Simulation summary

ScTaGe in P4/nmm; r²SCAN; formation enthalpy -0.7 eV atom⁻¹
MgPdSn3 in C2/m; r²SCAN; formation enthalpy -0.2 eV atom⁻¹
BiRhTe in P213; r²SCAN; formation enthalpy -0.4 eV atom⁻¹
C2H10BGa in P212121; r²SCAN+rVV10; formation enthalpy -0.1 eV atom⁻¹
Ca8PdN4 in F-43m; r²SCAN; formation enthalpy -0.8 eV atom⁻¹
AgCrZrS4 in P2/m; r²SCAN; formation enthalpy -1.2 eV atom⁻¹
Ta6Mo5Zn in Immm; r²SCAN; formation enthalpy -0.1 eV atom⁻¹
titanium(IV) telluride (TiTe2) in P63mc; r²SCAN+rVV10; formation enthalpy -0.8 eV atom⁻¹; vs observed: TiTe2 (P-3m1): formation enthalpy = -50.9 kcal/mol
Ca2Ni9Ga in Cmmm; r²SCAN; formation enthalpy -0.2 eV atom⁻¹
Ti3Ni2Cu in Cmmm; r²SCAN; formation enthalpy -0.2 eV atom⁻¹
Na2PdO2 in Cmc21; r²SCAN; formation enthalpy -1.2 eV atom⁻¹
Co3Ni3Rh2 in Pmmn; r²SCAN; formation enthalpy 0.0 eV atom⁻¹
Na2BaU2O7 in I4/mmm; r²SCAN+U; formation enthalpy -3.1 eV atom⁻¹
La3ZnN in R-3c; r²SCAN+rVV10; formation enthalpy -0.8 eV atom⁻¹
CaAlAtO6 in P-31c; r²SCAN; formation enthalpy -1.8 eV atom⁻¹
Na6Ca3P4S16 in R3m; r²SCAN; formation enthalpy -1.2 eV atom⁻¹
Zr2VFe3 in R-3m; r²SCAN; formation enthalpy -0.1 eV atom⁻¹
CsZnPdF5 in Imma; r²SCAN; formation enthalpy -2.3 eV atom⁻¹
Ag2CuTeSe4 in I-4; r²SCAN+rVV10; formation enthalpy 0.0 eV atom⁻¹
La2AgGa7 in P4mm; r²SCAN; formation enthalpy -0.6 eV atom⁻¹
K2LiVSe4 in Fddd; r²SCAN+rVV10; formation enthalpy -1.2 eV atom⁻¹
Au4InSnBi2 in Imma; r²SCAN; formation enthalpy -0.1 eV atom⁻¹
ZnPdBr6 in C2/m; r²SCAN+rVV10; formation enthalpy -0.5 eV atom⁻¹
Sc10Ge4N3 in I4/mmm; r²SCAN; formation enthalpy -1.3 eV atom⁻¹
AcMn3Ga4O12 in Im-3; r²SCAN+U; formation enthalpy -2.3 eV atom⁻¹
Ba11InSb9 in Iba2; r²SCAN+rVV10; formation enthalpy -1.3 eV atom⁻¹
CaLaGa3OS6 in P21; r²SCAN; formation enthalpy -1.7 eV atom⁻¹
BaLaCuCmO5 in Cmmm; r²SCAN; formation enthalpy -2.8 eV atom⁻¹
Ce2NpO6 in P-3m1; r²SCAN; formation enthalpy -3.7 eV atom⁻¹
PdAl4Si in R-3m; r²SCAN; formation enthalpy -0.3 eV atom⁻¹
Li6Zr6HCl18 in P1; r²SCAN; formation enthalpy -1.9 eV atom⁻¹
ErFe2B2 in I4/mmm; r²SCAN; formation enthalpy -0.4 eV atom⁻¹